Calculated properties

[transition-state theory on PBEsol with r2SCAN+rVV10's prefactor] Ag monomer on Ag(110) (remark: the same calculation in r2SCAN+rVV10 missed its lab check on barriers): rate per path of hopping in the second easiest direction (25 °C) = 9e-07 s⁻¹, rate per path of hopping in the second easiest direction (100 °C) = 0.0046 s⁻¹, rate per path of hopping in the second easiest direction (250 °C) = 77 s⁻¹, rate per path of hopping in the second easiest direction (400 °C) = 17000 s⁻¹
[transition-state theory on HSE06//r2SCAN+rVV10 with r2SCAN+rVV10's prefactor] a single Cr adatom on bare GaN(10-10) (remark: the same calculation in r2SCAN+rVV10 missed its lab check on barriers; the adatom is metastable, as it's lower once it enters or rearranges the surface; assumes that the spin changes freely along the path): rate per path of hopping in the second easiest direction (25 °C) = 2.2e-08 s⁻¹, rate per path of hopping in the second easiest direction (100 °C) = 0.00030 s⁻¹, rate per path of hopping in the second easiest direction (250 °C) = 16 s⁻¹, rate per path of hopping in the second easiest direction (400 °C) = 6600 s⁻¹
[transition-state theory on r2SCAN+rVV10] Na/Cu(110) (single adatom) (remark: this method missed its lab check on barriers): rate per path of hopping in the second easiest direction (25 °C) = 460000 s⁻¹, rate per path of hopping in the second easiest direction (100 °C) = 1e+07 s⁻¹, rate per path of hopping in the second easiest direction (250 °C) = 3.7e+08 s⁻¹, rate per path of hopping in the second easiest direction (400 °C) = 2.7e+09 s⁻¹
[transition-state theory on rev-vdW-DF2 with r2SCAN+rVV10's prefactor] single Mg adatom on clean InP(110) (remark: the same calculation in r2SCAN+rVV10 missed its lab check on barriers; the adatom is metastable, as it's lower once it enters or rearranges the surface): rate per path of hopping in the second easiest direction (25 °C) = 1.2e-06 s⁻¹, rate per path of hopping in the second easiest direction (100 °C) = 0.0071 s⁻¹, rate per path of hopping in the second easiest direction (250 °C) = 140 s⁻¹, rate per path of hopping in the second easiest direction (400 °C) = 34000 s⁻¹
[transition-state theory on PBEsol] Os/Rh(110) (single adatom) (remark: the same calculation in r2SCAN+rVV10 missed its lab check on barriers; functionals disagree on its spin): rate per path of hopping in the second easiest direction (25 °C) = 8.1e-26 s⁻¹, rate per path of hopping in the second easiest direction (100 °C) = 2.5e-18 s⁻¹, rate per path of hopping in the second easiest direction (250 °C) = 8.7e-10 s⁻¹, rate per path of hopping in the second easiest direction (400 °C) = 4.7e-05 s⁻¹
[transition-state theory on rev-vdW-DF2 with r2SCAN+rVV10's prefactor] lone Mg atom adsorbed on H-covered Ge(100)-2×1 (two H per dimer, one on each Ge atom) (remark: the same calculation in r2SCAN+rVV10 missed its lab check on barriers; the prefactor is assumed, and may be tenfold off): rate per path of hopping in the second easiest direction (25 °C) = 2.5e+09 s⁻¹, rate per path of hopping in the second easiest direction (100 °C) = 1.1e+10 s⁻¹, rate per path of hopping in the second easiest direction (250 °C) = 5.9e+10 s⁻¹, rate per path of hopping in the second easiest direction (400 °C) = 1.5e+11 s⁻¹